First-principles data

[PW6B95-D3(BJ)//ωB97X-D3(BJ)] gaseous Mo(CH3)3Cl (remark: the singlet is spin-contaminated, so the true gap may be twice this): singlet–triplet energy difference (singlet minus triplet) = 39.1 kJ/mol
[r2SCAN-D4//ωB97X-D3(BJ)] gaseous Ni(SiHCl2)(dmap), dmap: 1-dimethylamino-2-propoxide (remark: a ground state's spin is unsure): singlet–triplet energy difference (singlet minus triplet) = -11.0 kJ/mol
[ωB97M-V//ωB97X-D3(BJ)] gaseous Re(CH3O)Cl4 (remark: the singlet is spin-contaminated, so the true gap may be twice this; strong spin-orbit coupling is left out): singlet–triplet energy difference (singlet minus triplet) = 31.4 kJ/mol
[r2SCAN-D4//ωB97X-D3(BJ)] gaseous Ni(NH2)2 (remark: the singlet is spin-contaminated, so the true gap may be twice this): singlet–triplet energy difference (singlet minus triplet) = 14.9 kJ/mol
[PBE0-D3(BJ)//ωB97X-D3(BJ)] gaseous Rh(PH2)Cl2 (remark: the singlet is spin-contaminated, so the true gap may be twice this): singlet–triplet energy difference (singlet minus triplet) = 13.8 kJ/mol
[ωB97M-V//ωB97X-D3(BJ)] gaseous Ni(tmeda)(C2H5)Cl, tmeda: tetramethylethylenediamine (remark: a ground state's spin is unsure): singlet–triplet energy difference (singlet minus triplet) = 5.0 kJ/mol
[r2SCAN-D4//ωB97X-D3(BJ)] gaseous Ni(SiH3)(dmap), dmap: 1-dimethylamino-2-propoxide (remark: the singlet is spin-contaminated, so the true gap may be twice this): singlet–triplet energy difference (singlet minus triplet) = 32.9 kJ/mol
[PW6B95-D3(BJ)//ωB97X-D3(BJ)] gaseous MoCl3F (remark: the singlet is spin-contaminated, so the true gap may be twice this): singlet–triplet energy difference (singlet minus triplet) = 33.1 kJ/mol